First-principles data

Q: What does scalar-relativistic r2SCAN give for a two-atom system of uncharged Mg and P in free space (sign convention: + for a positive P end, state: lowest found)?
A: The dipole moment at R = 1.5 Å is -4.29 D, the dipole moment at R = 1.6 Å is -3.71 D, the dipole moment at R = 1.8 Å is -4.57 D, the dipole moment at R = 2 Å is -5.03 D and the dipole moment at R = 2.2 Å is -5.25 D.

Q: What does ωB97M-V without VV10//ωB97X-D3(BJ) give for gaseous NiI (name: nickel monoiodide)?
A: The dipole moment μ is 4.71 D.

Q: What does ωB97X-D3(BJ) give for gaseous Hf(OB(OSiH3)2)(CH3O)(MeCp)(CH3)?
A: The μ is 3.24 D.

Task: estimate the ωB97M-V without VV10//ωB97X-D3(BJ) result for gaseous Mo(NMe2)4 (name: tetrakis(dimethylamido)molybdenum).
Answer: dipole moment μ 0.00 D

Task: estimate the ωB97M-V without VV10//ωB97X-D3(BJ) result for gaseous WCl4Br (name: bromotetrachlorotungsten).
Answer: dipole moment μ 0.26 D

Task: estimate the PBE0-D3(BJ) result for gaseous AlCl(NMe2)2.
Answer: μ 2.15 D, HOMO level -6.23 eV, computed frontier orbital energy gap 5.77 eV, ZPE correction to the electronic energy 437.9 kJ mol⁻¹, molar entropy under standard conditions of pressure, 298 K 441 J/(mol K) and harmonic wavenumber of the strongest infrared band 2982 cm^-1

Task: estimate the ωB97X-D3(BJ) result for gaseous Mo(NH2NH)Cp(CO)2.
Answer: μ 3.92 D

Q: What does scalar-relativistic r2SCAN give for a two-atom system of uncharged Ca and Hf in free space (sign convention: + for a positive Hf end, state: lowest found)?
A: The dipole moment at R = 2.2 Å is -4.54 D, the dipole moment at R = 2.4 Å is -2.54 D, the dipole moment at R = 2.6 Å is -1.63 D and the dipole moment at R = 2.8 Å is -1.30 D.

Q: What does scalar-relativistic r2SCAN give for an isolated pair of neutral B and Re atoms (lowest electronic state found, positive if the Re end is positive)?
A: The dipole moment at R = 1.1 Å is 1.63 D, the dipole moment at R = 1.2 Å is 2.25 D, the dipole moment at R = 1.3 Å is 2.61 D, the dipole moment at R = 1.4 Å is 2.81 D, the dipole moment at R = 1.5 Å is 2.90 D and the dipole moment at R = 1.6 Å is 2.91 D.

Q: What does ωB97M-V without VV10//ωB97X-D3(BJ) give for gaseous InCl2(OtBu) (name: (tert-butoxo)dichloroindium)?
A: The dipole moment μ is 2.58 D.

Q: What does PBE0-D3(BJ) give for gaseous PH2(SiMe3)?
A: The μ is 1.53 D, the HOMO level is -7.05 eV, the computed frontier orbital energy gap is 6.70 eV, the ZPE correction to the electronic energy is 337.4 kJ mol⁻¹, the molar entropy under standard conditions of pressure, 298 K is 391 J/(mol K) and the harmonic wavenumber of the strongest infrared band is 864 cm^-1.

Task: estimate the PBE0-D3(BJ) result for gaseous [Ca(NMe2)2]2.
Answer: μ 8.46 D, HOMO level -4.19 eV, computed frontier orbital energy gap 2.78 eV, ZPE correction to the electronic energy 843.5 kJ mol⁻¹, molar entropy under standard conditions of pressure, 298 K 669 J/(mol K) and harmonic wavenumber of the strongest infrared band 2927 cm^-1

Task: estimate the ωB97X-D3(BJ) result for gaseous RuOClF3.
Answer: μ 2.18 D

Task: estimate the scalar-relativistic r2SCAN result for a two-atom system of uncharged B and Cs in free space (sign convention: + for a positive Cs end, state: lowest found).
Answer: dipole moment at R = 2 Å 6.60 D, dipole moment at R = 2.2 Å 6.90 D and dipole moment at R = 2.4 Å 7.45 D

Task: estimate the rev-vdW-DF2 result for gaseous Mo(C5H5)(CO)3H (from the crystal with space group P21/c, 4 formula units per primitive cell).
Answer: μ 4.64 D, harmonic wavenumber of the lowest-frequency vibrational mode 26 cm^-1 and average length of the Mo–C bonds 2.218 Å

Q: What does ωB97M-V without VV10//ωB97X-D3(BJ) give for gaseous GeMe3(NC4H8) (name: trimethyl(pyrrolidino)germane)?
A: The dipole moment μ is 0.53 D.

Q: What does ωB97X-D3(BJ) give for gaseous Si(OSiH3)3(N(CH3)2)?
A: The μ is 1.27 D.

Task: estimate the scalar-relativistic r2SCAN result for a two-atom system of uncharged N and I in free space (sign convention: + for a positive I end, state: lowest found).
Answer: dipole moment at R = 0.2 Å -2.09 D, dipole moment at R = 0.25 Å -2.47 D, dipole moment at R = 0.3 Å -3.00 D, dipole moment at R = 0.35 Å -3.99 D, dipole moment at R = 0.4 Å 1.81 D and dipole moment at R = 0.45 Å 2.13 D

Task: estimate the scalar-relativistic r2SCAN result for a two-atom system of uncharged Ga and Ag in free space (sign convention: + for a positive Ag end, state: lowest found).
Answer: dipole moment at R = 1.3 Å -0.51 D, dipole moment at R = 1.4 Å -1.07 D, dipole moment at R = 1.5 Å -0.84 D, dipole moment at R = 1.6 Å -0.65 D, dipole moment at R = 1.8 Å -0.42 D and dipole moment at R = 2 Å -0.37 D

Q: What does ωB97M-V without VV10//ωB97X-D3(BJ) give for gaseous AlH(OH2) (name: aquahydridoaluminium) (remark: a structure keeps a stray imaginary mode)?
A: The dipole moment μ is 4.52 D.

Q: What does ωB97X-D3(BJ) give for gaseous Hf(NH2)I3?
A: The μ is 2.53 D.

Task: estimate the PBE0-D3(BJ) result for gaseous RhCp(CO)(PF3).
Answer: μ 2.97 D, HOMO level -6.15 eV, computed frontier orbital energy gap 4.89 eV, ZPE correction to the electronic energy 272.6 kJ mol⁻¹, molar entropy under standard conditions of pressure, 298 K 462 J/(mol K) and harmonic wavenumber of the strongest infrared band 2112 cm^-1

Q: What does scalar-relativistic r2SCAN give for a two-atom system of uncharged Be and Ir in free space (sign convention: + for a positive Ir end, state: lowest found)?
A: The dipole moment at R = 0.15 Å is -0.60 D, the dipole moment at R = 0.2 Å is -0.71 D, the dipole moment at R = 0.25 Å is -0.90 D, the dipole moment at R = 0.3 Å is -1.12 D, the dipole moment at R = 0.35 Å is -1.25 D and the dipole moment at R = 0.4 Å is -1.22 D.

Task: estimate the ωB97M-V without VV10//ωB97X-D3(BJ) result for gaseous GeH3(NCO) (name: (isocyanato)germane).
Answer: dipole moment μ 3.01 D

Task: estimate the scalar-relativistic r2SCAN result for an isolated pair of neutral Ge and Xe atoms (lowest electronic state found, positive if the Xe end is positive).
Answer: dipole moment at R = 1.3 Å 3.50 D, dipole moment at R = 1.4 Å 3.70 D, dipole moment at R = 1.5 Å 3.86 D, dipole moment at R = 1.6 Å 3.97 D, dipole moment at R = 1.8 Å 3.98 D and dipole moment at R = 2 Å 3.78 D

Task: estimate the ωB97M-V without VV10//ωB97X-D3(BJ) result for gaseous Ag(C2H4) (name: (ethylene)silver).
Answer: dipole moment μ 2.43 D

Q: What does PBE0-D3(BJ) give for gaseous AlH2(NCO)?
A: The μ is 2.14 D, the HOMO level is -8.36 eV, the computed frontier orbital energy gap is 6.60 eV, the ZPE correction to the electronic energy is 70.4 kJ mol⁻¹, the molar entropy under standard conditions of pressure, 298 K is 294 J/(mol K) and the harmonic wavenumber of the strongest infrared band is 2393 cm^-1.

Q: What does scalar-relativistic r2SCAN give for an isolated pair of neutral Te and Lu atoms (lowest electronic state found, positive if the Lu end is positive)?
A: The dipole moment at R = 0.9 Å is 4.54 D, the dipole moment at R = 1 Å is 0.84 D, the dipole moment at R = 1.1 Å is 1.15 D, the dipole moment at R = 1.2 Å is 1.38 D, the dipole moment at R = 1.3 Å is 1.40 D and the dipole moment at R = 1.4 Å is -0.13 D.

Q: What does ωB97M-V without VV10//ωB97X-D3(BJ) give for gaseous BH2(NH3) (name: amminedihydridoboron)?
A: The dipole moment μ is 5.57 D.

Task: estimate the PBE0-D3(BJ) result for gaseous HfCl3(NH2).
Answer: μ 2.62 D, HOMO level -8.35 eV, computed frontier orbital energy gap 6.73 eV, ZPE correction to the electronic energy 72.9 kJ mol⁻¹, molar entropy under standard conditions of pressure, 298 K 402 J/(mol K) and harmonic wavenumber of the strongest infrared band 475 cm^-1

Q: What does PBE0-D3(BJ) give for gaseous Sr(allyl)2?
A: The μ is 0.88 D, the HOMO level is -5.22 eV, the computed frontier orbital energy gap is 4.11 eV, the ZPE correction to the electronic energy is 355.6 kJ mol⁻¹, the molar entropy under standard conditions of pressure, 298 K is 406 J/(mol K) and the harmonic wavenumber of the strongest infrared band is 1582 cm^-1.

Task: estimate the PBE0-D3(BJ) result for gaseous SbMe2(nPr).
Answer: μ 0.71 D, HOMO level -6.34 eV, computed frontier orbital energy gap 6.16 eV, ZPE correction to the electronic energy 435.4 kJ mol⁻¹, molar entropy under standard conditions of pressure, 298 K 426 J/(mol K) and harmonic wavenumber of the strongest infrared band 3115 cm^-1